First-principles data

rhombohedral Sc₃C₂ [R3̄c] / PET-OMAD-S (machine-learned potential) / bulk elastic modulus: 133 GPa
rhombohedral LaAuGe₂ [R3̄m] / PET-OMat-S (machine-learned potential) / bulk elastic modulus: 79 GPa